When Ge2TiSiO8 (space group Pmmm) is calculated with DFT-HSE06, the GeSiO<sub>4</sub>–GeTiO<sub>4</sub> mixing energy (Pmmm endmembers as reference) is 14.37 meV/atom.
When a Re<sub>Co</sub> center in Co<sub>2</sub>AlSi<sub>2</sub> (space group P-3m1) (sublattice concentration 1/12) is calculated with DFT-r2SCAN, the near-Fermi-level density of states (DOS, window half-width ≈ 0.4 eV) is 0.386 states/eV per atom.
We ran DFT-r2SCAN on LaTa2Ru3 (space group P4/mmm) and found that its enthalpy of formation is -0.38 eV atom⁻¹.
When a (110)-cut slab of V<sub>2</sub>MoPd (thickness ≈ 11 Å) is calculated with DFT-r2SCAN, the work function Φ is 4.57 eV.
We ran DFT-r2SCAN on a Bi<sub>Si</sub> center (site 1 of 4) in TiSi<sub>2</sub>C<sub>3</sub> (space group Cm) (sublattice concentration 1/16) and found that its length of lattice vector a is 16.76 Å, its length of lattice vector b is 3.189 Å, its unit cell dimension c is 5.165 Å, its doped-site bond distance d<sub>avg</sub>, averaged over the 4 nearest neighbours is 2.214 Å and its volume change per atom is 2.624 %.
We ran DFT-r2SCAN on CaCuSn (space group P-62m) and found that its mean atomic volume is 21.7 Å^3/atom.
When AuNiSb (space group F-43m) is calculated with DFT-PBEsol, the enthalpy of formation is -0.10 eV atom⁻¹.
We ran DFT-r2SCAN on a (10-10) slab of RuCu<sub>2</sub>Al<sub>6</sub> (space group P-3m1) (10.5 Å thick film) and found that its near-Fermi-level density of states (DOS, window half-width ≈ 0.2 eV) is 0.429 states/eV per atom.
When a Sb<sub>Al</sub> center in double perovskite Sr<sub>2</sub>AlTaO<sub>6</sub> (sublattice concentration 1/4) is calculated with DFT-r2SCAN, the length of lattice vector a is 7.907 Å, the doped-site bond distance d<sub>avg</sub>, averaged over the 6 nearest neighbours is 2.143 Å and the volume change per atom is 4.386 %.
When a neutral v<sub>Fe</sub> center (next to 9 Fe, 1 Mn and 2 Ni) in MnFe<sub>4</sub>Ni (space group P-1) (relative to the pure elements, supercell of 36 atoms) is calculated with DFT-PBEsol (remark: doubtful), the ΔE<sub>f</sub> is 2.34 eV.
When SrCaAl<sub>2</sub>O<sub>5</sub> (space group Cm) is calculated with DFT-r2SCAN (remark: doubtful: the cell and its end members may not have kept one structure), the Ca<sub>2</sub>Al<sub>2</sub>O<sub>5</sub>–Sr<sub>2</sub>Al<sub>2</sub>O<sub>5</sub> mixing energy (Ima2 endmembers as reference) is 14.06 meV/atom.
We ran DFT-PBEsol on a (10-10) slab of CaCuBi (space group P-62m) (18.6 Å thick film) and found that its surface energy γ is 0.73 J/m2.
We ran GW (G₀W₀@HSE06) on Au2N4TeSe (space group P1) and found that its calculated band-gap energy is 2.37 eV.
We ran DFT-r2SCAN on In<sub>3</sub>Se<sub>4</sub> (space group Fd-3m) and found that its enthalpy of formation is -0.62 eV atom⁻¹.
When BaCdS<sub>2</sub> (space group Pnma) is calculated with DFT-PBEsol, the enthalpy of formation is -1.41 eV atom⁻¹.
We ran r2SCAN+rVV10 on a Pd<sub>Se</sub> center (site 1 of 2) in γ-InSe (space group R3m) (with 12.5% palladium) and found that its length of lattice vector a is 3.978 Å, its unit cell dimension c is 23.97 Å, its doped-site bond distance d<sub>avg</sub>, averaged over the 3 nearest neighbours is 2.665 Å and its volume change per atom is -7.002 %.
We ran DFT-PBEsol on a (11-20) slab of Rh<sub>3</sub>Zn<sub>2</sub>Sb (space group P-3m1) (8.7 Å thick film) and found that its near-Fermi-level density of states (DOS, window half-width ≈ 0.2 eV) is 0.484 states/eV per atom.
We ran DFT-PBEsol on a (1 1 0) slab of VTiSi<sub>4</sub> (space group F222) (4.0 Å thick film) and found that its surface energy γ is 2.09 J/m2.
When a Pb<sub>Ti</sub> center in Ti<sub>2</sub>GaN (space group P6<sub>3</sub>/mmc) (with 25% lead) is calculated with DFT-r2SCAN, the near-Fermi-level density of states (DOS, window half-width ≈ 0.4 eV) is 0.449 states/eV per atom.
When a neutral v<sub>Ni</sub> center (site 2 of 3) in Y<sub>2</sub>Ni<sub>4</sub>AuAs<sub>3</sub> (space group P-4m2) (periodic cell with 30 atoms) is calculated with DFT-r2SCAN, the avg. 1NN radial relaxation around the defect (+ outward, − inward) is -0.007 Å and the maximum host-atom displacement Δr<sub>max</sub> is 0.059 Å.
When Na<sub>3</sub>Ba<sub>3</sub>PBi<sub>2</sub> (space group P31m) is calculated with DFT-PBEsol, the calculated largest eigenvalue gap in the neighborhood of the Fermi level is 0.383 eV and the calculated HOMO-LUMO energy gap ΔE<sub>HL</sub> is 0.383 eV.
We ran DFT-PBEsol on MnSe (space group R-3m) (remark: not the ground state) and found that its length of lattice vector a is 3.727 Å and its unit cell dimension c is 26.27 Å.
We ran DFT-PBEsol on a (1 0 1) slab of MgIn<sub>2</sub>Se<sub>4</sub> (space group I-42m) (5.2 Å thick film) and found that its valence band maximum below the vacuum level is 6.24 eV.
We ran r2SCAN+D3(BJ) on a neutral Ga<sub>B</sub> center in LaRu<sub>2</sub>Ga<sub>2</sub>B (space group P4/mmm) (periodic cell with 24 atoms) and found that its near-Fermi-level density of states (DOS, window half-width ≈ 0.4 eV) is 0.297 states/eV per atom.
When a (11-20) slab of ordered In<sub>0.5</sub>Ga<sub>0.5</sub>P<sub>0.25</sub>Sb<sub>0.75</sub> (space group P3m1) (4.3 Å thick film) is calculated with DFT-r2SCAN, the nearest-neighbor distance averaged over all atoms is 2.537 Å, the z<sub>max</sub> − z<sub>min</sub> of the slab's atomic positions is 3.114 Å and the shortest interatomic distance is 2.300 Å.
We ran r2SCAN+D3(BJ)-ATM on Na substituting for Ca in Ca2Ta2O7 (space group Fd-3m) (1 in 8) and found that its substitution energy E<sub>sub</sub> is 4.84 eV.
When a neutral In<sub>Sc</sub> center (site 3 of 6) in YSc<sub>6</sub>InN<sub>8</sub> (space group R3m) (relative to the pure elements, supercell of 48 atoms) is calculated with DFT-r2SCAN, the ΔE<sub>f</sub> is 4.71 eV.
When P substituting for N (next to 2 Nb and 4 Ti) in Ti3Nb2C2N3 (space group I4/mmm) (1 in 15) is calculated with HISS, the near-Fermi-level density of states (DOS, window half-width ≈ 0.4 eV) is 0.272 states/eV per atom.
We ran HSEsol on ordered Mg<sub>0.25</sub>Cd<sub>0.75</sub>S<sub>0.25</sub>Se<sub>0.75</sub> (space group Cm) and found that its conduction-band effective mass is 0.14 m0.
We ran HSE12s on a neutral H<sub>i</sub> center in SrW<sub>4</sub>O<sub>12</sub> (space group Im-3m) (periodic cell with 34 atoms) (remark: doubtful: the cell's symmetry or starting geometry may have kept it from a lower structure) and found that its near-Fermi-level density of states (DOS, window half-width ≈ 0.4 eV) is 0.195 states/eV per atom.
When a neutral v<sub>Al</sub> center (site 3 of 3) in ordered In<sub>0.2</sub>Ga<sub>0.2</sub>Al<sub>0.6</sub>N (space group Cm) (periodic cell with 30 atoms) is calculated with optB88-vdW, the M<sub>tot</sub> per cell is 3 μB and the highest spin magnetic moment among all atomic sites is 0.446 μB.
We ran DFT-PBEsol on AgAu<sub>2</sub>I<sub>4</sub> (space group C2) and found that its near-Fermi-level density of states (DOS, window half-width ≈ 0.4 eV) is 0.621 states/eV per atom.